Simulation summary

r²SCAN-D4//ωB97X-D3(BJ) run on Cl-loss channel forming SiCl3SiClSiCl3⁻ in DEA to gaseous Si3Cl8, parent molecule: octachlorotrisilane (remark: not checked against measurements) finished: 0 K thermochemical threshold energy = 1.07 eV
ωB97M-V//ωB97X-D3(BJ) run on dissociative electron attachment to gas-phase TiCl3(NH2) yielding Cl⁻ and TiCl2(NH2) (remark: not checked against measurements; unsure, as CCSD(T) disagrees) finished: 0 K thermochemical threshold energy = 0.21 eV
r²SCAN-D4//ωB97X-D3(BJ) run on the gas-phase dissociative ionization e⁻ + IrH(PF3) → IrH⁺ + PF3 + 2 e⁻ (remark: not checked against measurements; includes a large, rough spin-orbit shift) finished: 0 K thermochemical threshold energy = 11.35 eV
r²SCAN-D4//ωB97X-D3(BJ) run on the gas-phase dissociative ionization e⁻ + AsO2F → AsOF⁺ + O + 2 e⁻ (remark: not checked against measurements) finished: 0 K thermochemical threshold energy = 14.02 eV
ωB97M-V//ωB97X-D3(BJ) run on gas-phase ion-pair formation e⁻ + GaMe2Et → GaMe2⁺ + C2H5⁻ + e⁻ (remark: not checked against measurements) finished: 0 K thermochemical threshold energy = 9.13 eV
B2GP-PLYP-D3(BJ)//ωB97X-D3(BJ) run on electron-impact cracking of NiOI gas to NiO⁺ + I + 2e⁻ (remark: not checked against measurements) finished: 0 K thermochemical threshold energy = 10.94 eV
r²SCAN-D4//ωB97X-D3(BJ) run on gas-phase ion-pair formation e⁻ + Hdmpd → CH3C(CH)CH3⁺ (rearranged) + CH3CCH2⁻ + e⁻, parent molecule: 2,4-dimethyl-1,3-pentadiene (remark: not checked against measurements) finished: 0 K thermochemical threshold energy = 11.01 eV
PBE0-D3(BJ)//ωB97X-D3(BJ) run on gas-phase ion-pair formation e⁻ + n-C6H14 → CH3CH2CH2CH2CH2⁺ (rearranged) + CH3⁻ + e⁻, parent molecule: hexane (remark: not checked against measurements) finished: 0 K thermochemical threshold energy = 10.65 eV